Q: What does r2SCAN give for monoclinic PbGe$_5$ [P2$_1$/m]?
A: The density of states N(E) averaged over approximately E$_F$ ± 0.4 eV is 0.079 states/eV per atom.

Task: estimate the PBEsol result for cubic Au$_{12}$Zn$_3$Cu [Im$\bar{3}$m] (remark: doubtful: the k-mesh, or the interpolation on it, may be too coarse).
Answer: density of states N(E) averaged over approximately E$_F$ ± 0.4 eV 0.330 states/eV per atom

Task: estimate the r2SCAN+SOC result for orthorhombic Au$_6$Sn$_2$Bi$_3$Sb [Amm2] (+1.6% uniaxial strain along [001]).
Answer: density of states N(E) averaged over approximately E$_F$ ± 0.4 eV 0.399 states/eV per atom

Q: What does r2SCAN give for CrPd2 [P21/m]?
A: The density of states N(E) averaged over approximately E$_F$ ± 0.4 eV is 0.963 states/eV per atom and the maximum local spin moment is 3.392 Bohr magnetons.

Q: What does r2SCAN give for Cd2SnSTeSe [Cmcm]?
A: The density of states N(E) averaged over approximately E$_F$ ± 0.4 eV is 0.186 states/eV per atom.

Q: What does rev-vdW-DF2 give for trigonal ordered VS$_{0.8}$Se$_{1.2}$ [P3m1]?
A: The density of states N(E) averaged over approximately E$_F$ ± 0.4 eV is 0.667 states/eV per atom.

Q: What does HSE06 give for monoclinic CoPdFe$_6$Pt$_2$Ni$_6$ [Cm]?
A: The density of states N(E) averaged over approximately E$_F$ ± 0.4 eV is 0.335 states/eV per atom, the DOS spin polarization near E$_F$ is -41.19 % and the maximum local spin moment is 3.346 Bohr magnetons.

Q: What does WC give for CaLaPt2Ni6B2 [P6/mmm] (-1% biaxial strain in the (0001) plane)?
A: The density of states N(E) averaged over approximately E$_F$ ± 0.4 eV is 0.444 states/eV per atom, the strain energy per atom is 2.872 meV atom⁻¹ and the average in-plane stress (σ$_{xx}$ + σ$_{yy}$)/2 (tensile > 0) is -3.298 GPa.

Task: estimate the LDA result for CaMnRuSi2 [I-4m2] (spins parallel).
Answer: density of states N(E) averaged over approximately E$_F$ ± 0.4 eV 0.596 states/eV per atom, DOS spin polarization near E$_F$ -13.25 % and maximum local spin moment 2.124 Bohr magnetons

Task: estimate the vdW-DF2 result for Hf3Mo4N7 [C2/m] (on the lattice of Hf3V4N7).
Answer: density of states N(E) averaged over approximately E$_F$ ± 0.4 eV 0.455 states/eV per atom

Q: What does HSE12s give for monoclinic Ti$_2$Nb$_6$C$_4$AsP$_3$ [Cm]?
A: The density of states N(E) averaged over approximately E$_F$ ± 0.4 eV is 0.247 states/eV per atom.

Task: estimate the r2SCAN result for monoclinic C$_5$Ge$_4$Si$_7$ [Pm].
Answer: density of states N(E) averaged over approximately E$_F$ ± 0.4 eV 0.226 states/eV per atom

Q: What does LDA give for monoclinic Ni$_4$Au$_2$CuAgPb$_8$ [C2/m]?
A: The density of states N(E) averaged over approximately E$_F$ ± 0.4 eV is 0.566 states/eV per atom.

Q: What does r2SCAN give for Ag2SiTe3 [Cm]?
A: The density of states N(E) averaged over approximately E$_F$ ± 0.4 eV is 0.358 states/eV per atom.

Q: What does r2SCAN give for monoclinic Zr$_3$CoSi$_3$ [C2/m]?
A: The density of states N(E) averaged over approximately E$_F$ ± 0.4 eV is 0.513 states/eV per atom.

Task: estimate the r2SCAN result for orthorhombic Rh$_2$CuNiAl$_2$ [Fmm2].
Answer: density of states N(E) averaged over approximately E$_F$ ± 0.4 eV 0.603 states/eV per atom

Q: What does LAK give for trigonal NbMo$_2$CrN$_4$ [P3m1] (P3m1 order with 9% unlike pairs)?
A: The density of states N(E) averaged over approximately E$_F$ ± 0.4 eV is 0.547 states/eV per atom.

Q: What does r2SCAN give for orthorhombic Pd$_2$CuSn [Pmma]?
A: The density of states N(E) averaged over approximately E$_F$ ± 0.4 eV is 0.431 states/eV per atom.

Q: What does LDA give for orthorhombic AgCu$_2$O$_4$ [Imma] (-1.5% biaxial strain in the (010) plane)?
A: The density of states N(E) averaged over approximately E$_F$ ± 0.4 eV is 0.477 states/eV per atom.

Task: estimate the OFR2 result for monoclinic V$_4$Pd$_5$Pt$_3$ [C2] (+4.5% biaxial strain in the (001) plane, other dimensions held).
Answer: density of states N(E) averaged over approximately E$_F$ ± 0.4 eV 0.904 states/eV per atom

Q: What does vdW-DF-cx give for orthorhombic In$_3$B$_3$N$_4$P$_2$ [Amm2] (at 10 GPa)?
A: The density of states N(E) averaged over approximately E$_F$ ± 0.4 eV is 0.197 states/eV per atom.

Q: What does r2SCAN+D3(BJ) give for C3H6N10Te3 [P1] (at 2 GPa)?
A: The density of states N(E) averaged over approximately E$_F$ ± 0.4 eV is 0.131 states/eV per atom.

Task: estimate the HSE06 result for triclinic Ti$_{10}$ON [P$\bar{1}$] (-1% uniaxial strain along [001]).
Answer: density of states N(E) averaged over approximately E$_F$ ± 0.4 eV 0.452 states/eV per atom, strain energy per atom 1.041 meV atom⁻¹ and uniaxial normal stress (compression negative) -2.374 GPa

Q: What does rev-vdW-DF2 give for TaWMo2Se8 [P-6m2]?
A: The density of states N(E) averaged over approximately E$_F$ ± 0.4 eV is 0.226 states/eV per atom.